First-principles data

DD-RSH-CAM run on alpha-aluminum fluoride, nitrogen incorporated on the fluorine sublattice finished: emission width at 300 K (electron capture at charge +1) = 1.18 eV
rev-vdW-DF2 run on reaction Ru(C2H5)Cp(CO)2* → Ru(CH3CH)Cp(CO)2* + H* on Ru(0001) precovered with 7.5 H per nm², 1.59 nm² cell finished: C-H distance in the transition state (breaking bond) = 1.48 Å, magnitude of the transition state's imaginary frequency (rigid slab) = 705 cm-1, net Bader charge on the adsorbate in the transition state = -0.82 e, zero-point correction to the forward barrier = -0.18 eV
HSE06 (partly with r2SCAN force constants) + T-matrix and Boltzmann transport run on 4H-SiC (P63mc), V on Si's site, 4H polytype, quasi-cubic (k) Si site, charge -1, 2 unpaired electrons, no free-carrier scattering, 1e20 defects/cm³ (remark: the same calculation in r2SCAN missed its lab check on dopants that give free carriers; leaves out scattering by the defect's spin or reorientation; from a small supercell, whose images affect the defect strongly) finished: mean phonon-defect scattering rate from the mass change alone (2 THz) = 0.050 ns⁻¹, mean phonon-defect scattering rate from the mass change alone (3 THz) = 0.29 ns⁻¹, mean phonon-defect scattering rate from the mass change alone (4 THz) = 1.1 ns⁻¹, mean phonon-defect scattering rate from the mass change alone (6 THz) = 11 ns⁻¹, mean phonon-defect scattering rate from the mass change alone (8 THz) = 75 ns⁻¹, mean phonon-defect scattering rate from the mass change alone (12 THz) = 37 ns⁻¹
r2SCAN+rVV10 run on Ru (single atom) / free-standing pristine 1L 1T-SnS2, at the transition state for passing through finished: deformation energy of the sheet = 4.65 eV
r2SCAN+rVV10//rev-vdW-DF2 run on conversion of adsorbed CH3CCH and adsorbed oxygen into adsorbed CH2CCH and adsorbed OH on W(110) (remark: the same calculation in rev-vdW-DF2 missed its lab check) finished: activation barrier from the separately adsorbed reactants = 1.85 eV
LAK on r2SCAN geometries run on In-site-doped In2O3 (Ia-3) with [Hf]/([Hf] + [In]) = 3.12% (9.5×10²⁰ cm⁻³), periodic array of neutral dopants, site beside 6 O, at the undoped r2SCAN lattice, site symmetry 2, no spin-orbit coupling (remark: not checked against measurements; another form is close in energy, and other methods may prefer it) finished: shift of the valence band edge on doping (aligned at the host's cores) = -0.048 eV, spectral weight kept by the valence band edge = 94 %, share of the valence band edge on Hf = 0.1 %, shift of the conduction band edge on doping (aligned at the host's cores) = 0.037 eV, spectral weight kept by the conduction band edge = 99 %, share of the conduction band edge on Hf = 0.8 %
optB88-vdW//rev-vdW-DF2 run on splitting of CHCHCHCHCHCH* into co-products CHCHCHCH* and C2H2* on the (110) face of molybdenum (remark: the same calculation in rev-vdW-DF2 missed its lab check) finished: activation barrier from the adsorbed reactant = 0.49 eV
r²SCAN run on α-quartz silica, magnesium incorporated on the silicon sublattice, in its lowest form at each charge (remark: not checked against measurements) finished: lowest principal value of the elastic dipole (positive if it expands the crystal) (charge -2, Fermi level at the valence band top) = 0.9 eV, middle principal value of the elastic dipole (positive if it expands the crystal) (charge -2, Fermi level at the valence band top) = 1.7 eV, highest principal value of the elastic dipole (positive if it expands the crystal) (charge -2, Fermi level at the valence band top) = 7.7 eV
LAK ΔSCF on r2SCAN geometries run on a-InGaZnO4, In atom (neighbours O at 2.07, 2.07, 2.10, 2.12 and 2.48 Å; nearest metal In at 2.98 Å; 2.34 Å from the defect) at interstitial H (charge +1; as a hydroxyl; nearest metals In at 2.3 Å, Ga at 2.4 Å, In at 2.5 Å, Ga at 2.6 Å and Ga at 2.9 Å) (remark: not checked against measurements; a learned potential made the glass; without the cell's charged background, about 0.2 eV higher per unit of positive charge) finished: core-level In 3d binding-energy shift (relative to its element's mean in the defect-free film) = 0.30 eV
PBEsol run on β-Si3N4(0001) with 6.0 NH2 and 6.0 NH per nm², band of the symmetric N-H stretch of weakly hydrogen-bonded NH2 bonded to Si (one mode per cell) at the reacting site after the step N-H* + SiMe2(NMe2)2 → N-SiMe(NMe2)2* + CH4, 1.5 nm² cell (remark: not checked against measurements; the product may have lower forms; rough, from few k-points) finished: infrared intensity (per cell, summed over both in-plane directions) = 10 km/mol
ωB97X-D3(BJ) run on gaseous Os(OH)4⁺, doublet, cation of: tetrahydroxoosmium finished: shortest Os-O distance (center to ligand) = 1.806 Å, longest Os-O distance (center to ligand) = 1.853 Å, smallest O-Os-O angle = 83 degrees, largest O-Os-O angle = 120 degrees
r2SCAN+rVV10 run on HfF4(100), reaction Hf(C2H5)3* + F* + C2H6(g) → Hf(C2H5)4* + HF(g) at a top Hf atom (originally bonded to 6 F), 1.52 nm² cell (remark: not checked against measurements) finished: reaction energy of the ligand's uptake = 4.42 eV
PBEsol run on h-BN-like GaN with 8.33% Lu substitution on the cation sublattice, layers constrained to be planar, stress-free, one quasi-random Ga44Lu4N48 cell (remark: not checked against measurements) finished: lattice constant a = 3.361 Å, lattice constant c = 4.694 Å
one-shot HSE06 on r2SCAN+rVV10 orbitals and geometries run on a free-standing (011) film of 12 cation layers cut from polar orthorhombic (Pca21) ZrO2, polar axis c, bare, faces named by its polarization as cut (remark: not checked against measurements; the film left that phase as it relaxed, and what it became depends on the search) finished: excess energy per surface area (mean of both faces, relative to the crystal) = 1.240 J/m², energy relative to the bulk monoclinic (P21/c) phase = 306.4 meV per cation
B2GP-PLYP-D3(BJ)//ωB97X-D3(BJ) run on gas-phase dissociative ionization e⁻ + 2-C5F8 → CF3CFCCCF3⁺ + F + 2 e⁻, parent molecule: octafluoro-2-pentyne (remark: this method's mean absolute error is over its lab check's limit) finished: thermochemical threshold energy at 0 K = 13.65 eV
r2SCAN+rVV10 run on Si-terminated bare CoSi2(111) surface (outermost trilayer Si-Co-Si), C atom (bonded to 3 H and Al; one of 2 alike) of intact adsorbed AlMe2(OiPr), coverage 0.91 per nm² (remark: at best metastable, as a reacted form is lower) finished: shortest bond length C-H = 1.09 Å, longest bond length C-H = 1.10 Å, bond length C-Al = 1.98 Å, height above the adsorbate-free surface's top heavy atom = 3.0 Å